DFT results

a-Al2O3 between two TiN(001) contacts, O atom (bonded to 3 Al at 1.74 to 1.82 Å; 3.9 Å into the amorphous Al2O3 from the electrode's outer plane) in a stack by LAK ΔSCF on r2SCAN geometries (remark: atoms' shifts narrowly missed their lab check; one small model of the interface; the stack has a lower, rebuilt form; the shift's zero is unsure by a few tenths of an eV) → O 1s CLS vs. mean BE in a-Al2O3 at 3–5.5 Å from the metal 0.02 eV
titanium-doped Hf0.5Zr0.5O2 in the polar Pca2_1 phase, Ti on 6.25% of cation sites, ε = -2% (biaxial), (111) film, Hf15Zr15Ti2O64 SQS supercell, uniform P reversal along the tetragonal-mediated path by HSE06 on r2SCAN+rVV10 geometries (remark: not checked against measurements) → polarisation switching barrier 36.9 meV per formula unit
gaseous CrO2(NH2)2, name: diamidodioxochromium by ωB97M-V//ωB97X-D3(BJ) (remark: a structure keeps a stray imaginary mode; spin-contaminated) → E(cation, optimized) − E(cation, neutral geometry) -0.18 eV
Mo(110) at a terrace loading of 5.4 Cl/nm², etch step *MoCl3 + *Cl → MoCl4(g) (the Mo is an adatom, and takes Cl from the terrace), 1.12 nm² surface cell by RPBE//r2SCAN+rVV10 (remark: not checked against measurements) → ΔE_reaction (product adsorbed, most stable form found) -0.80 eV
Ir [Fm-3m], Ca on Ir's site at the coherent twin boundary on (111) by r²SCAN (remark: not checked against measurements; the reference site may not be converged) → ΔE_seg (site adjacent to the fault plane, nearest position, negative = segregation favored) -0.156 eV, segregation energy at the lowest-energy site near the fault (negative = bound) -0.172 eV
Cu at the Σ11 (113)[1-10] symmetric tilt grain boundary of fcc Rh, one solute per 0.84 nm² of boundary area by GGA-PBEsol (remark: the same calculation in r2SCAN missed its lab check) → solute segregation energy to the lowest-energy site from a substitutional site in bulk Rh (negative if bound) -0.15 eV
alpha-aluminum(III) oxide, Ga_Al-H_i pair, charge -1, atom: Al with 1 H at 1.75 Å and 6 O at 1.87 to 2.09 Å, 1.8 Å from the defect by r²SCAN → ground-state Bader charge of Al 2.52 e, defect-induced change in the Bader charge on aluminum 0.00 e
adsorbed CH3C(C)CHCC on Ru(0001) with preadsorbed O at 11.8 atoms/nm², surface cell area 1.02 nm² by optB88-vdW//rev-vdW-DF2 (remark: the same calculation in rev-vdW-DF2 missed its lab check on clean surfaces) → ΔE_f [CH4(g)/H2(g) reference] 7.83 eV, ΔE_ads relative to the clean surface (positive = weaker adsorption) 2.18 eV
otherwise adsorbate-free Si(001) 2×1 surface with one C atom in the subsurface directly under the adsorption site, reaction SiH3* → SiH2* + H* (decomposition of an adsorbed fragment; the group's H moves to a surface Si atom that is three or more bonds from its site, and its Si atom bonds to a surface Si atom that is two bonds from its site) at the two atoms of one dimer (Si-SiH3 and Si-H), 2.36 nm² surface cell by transition-state theory on rev-vdW-DF2//r2SCAN+rVV10 (remark: r2SCAN+rVV10 missed its lab check on barriers; a state with two lone dangling bonds may have a lower, spin-polarized form; the path was followed in a higher electronic state) → base-10 logarithm of the barrier-crossing rate constant in s⁻¹ at 400 °C 5.8, base-10 logarithm of the barrier-crossing rate constant in s⁻¹ at 600 °C 7.2, base-10 logarithm of the barrier-crossing rate constant in s⁻¹ at 800 °C 8.1, base-10 logarithm of the barrier-crossing rate constant in s⁻¹ at 1000 °C 8.7
decomposition of the SiO adsorbate to O and Si adatoms on aluminum-terminated Al3Ta(110) by rev-vdW-DF2 (remark: not checked against measurements) → energy of reaction with all species adsorbed separately -0.29 eV
non-polar orthorhombic (Pbcn) HfO2 with Si on 6.25% of the cation sites, clamped to the polar phase's (001) plane at +3% biaxial strain, in its own lowest orientation, one quasi-random Hf30Si2O64 cell by GGA-PBEsol (remark: not checked against measurements) → energy with respect to the monoclinic-phase film 69.1 meV per formula unit
initially bare NiSi(010), in the setting Pnma, whose b is the shortest axis, after adsorbing 7.1 I per nm², removal of one surface atom as SiI4(g), 1.13 nm² cell by rev-vdW-DF2//r2SCAN+rVV10 (remark: not checked against measurements; a rebuilt layer, which a real surface needn't reach; an upper bound; the starting surface has a lower form) → energy of removal at the most favourable site found, using surface ligands where any are needed 4.11 eV
W(110) with 0.9 Cl per nm² on its terrace, etch step *WOCl + *Cl → WOCl2(g) (the W is an adatom, and takes Cl from the terrace), 1.13 nm² cell by rev-vdW-DF2//r2SCAN+rVV10 (remark: not checked against measurements; the open-shell product is less sure) → ΔE_r for forming the separated products 6.10 eV, product desorption energy 5.09 eV, desorption energy of the gaseous product from its lowest adsorbed form found 5.18 eV
gas-phase ion-pair formation e⁻ + iPr-fmd → CH3CHNCHNCH(CH3)2⁺ + CH3⁻ + e⁻, parent molecule: the neutral radical of the N,N'-diisopropylformamidinato ligand by r2SCAN-D4//ωB97X-D3(BJ) (remark: not checked against measurements) → thermodynamic threshold energy at 0 K 9.32 eV
the gas-phase ligand exchange Mo((CH3)3CN)2(N(CH3)2)2 + Si2H6 → MoH((CH3)3CN)2(N(CH3)2) + CH3N(CH3)SiH2SiH3 by r2SCAN-D4//ωB97X-D3(BJ) (remark: not checked against measurements) → enthalpy of the singlet transition state relative to the separated reactants at 298 K 39.9 kJ mol⁻¹
an isolated pair of neutral P and Kr atoms, lowest electronic state found, spin-unrestricted by scalar-relativistic r2SCAN → ⟨S²⟩ at 1.8 Å 0.76, ⟨S²⟩ at 2 Å 0.76, ⟨S²⟩ at 2.2 Å 0.76, ⟨S²⟩ at 2.4 Å 3.75, ⟨S²⟩ at 2.6 Å 3.75, ⟨S²⟩ at 2.8 Å 3.75